Calculated properties

Task: estimate the r2SCAN meta-GGA result for Ta5NbSn2 (P-4m2).
Answer: reflectance at 450 nm 51 %, reflectance at 550 nm 55 %, reflectance at 633 nm 56 % and reflectance at 650 nm 56 %

Task: estimate the r2SCAN meta-GGA result for TaNb6Pd (I4/mmm).
Answer: reflectance at 450 nm 62 %, reflectance at 550 nm 68 %, reflectance at 633 nm 69 % and reflectance at 650 nm 70 %

Task: estimate the r2SCAN meta-GGA result for CsCl-type osmium monosilicide.
Answer: reflectance at 450 nm 41 %, reflectance at 550 nm 35 %, reflectance at 633 nm 27 % and reflectance at 650 nm 26 %

Q: What does r2SCAN+rVV10 give for Zr2SbSe2 (R-3m)?
A: The reflectance at 450 nm is 36 %, the reflectance at 550 nm is 38 %, the reflectance at 633 nm is 37 % and the reflectance at 650 nm is 36 %.

Q: What does r2SCAN meta-GGA give for the yttrium silver silicide Y2AgSi (Amm2)?
A: The reflectance at 450 nm is 38 %, the reflectance at 550 nm is 48 %, the reflectance at 633 nm is 52 % and the reflectance at 650 nm is 53 %.

Task: estimate the r2SCAN meta-GGA result for La2Ag3Zn4In (P-4m2).
Answer: reflectance at 450 nm 50 %, reflectance at 550 nm 60 %, reflectance at 633 nm 60 % and reflectance at 650 nm 60 %

Task: estimate the r2SCAN meta-GGA result for the Ti-W-Mn compound Ti3WMn2 (P4/mmm).
Answer: reflectance at 450 nm 45 %, reflectance at 550 nm 51 %, reflectance at 633 nm 51 % and reflectance at 650 nm 51 %

Task: estimate the r2SCAN meta-GGA result for the Sc-Au-Al compound ScAu8Al2 (C2/m).
Answer: reflectance at 450 nm 61 %, reflectance at 550 nm 66 %, reflectance at 633 nm 66 % and reflectance at 650 nm 66 %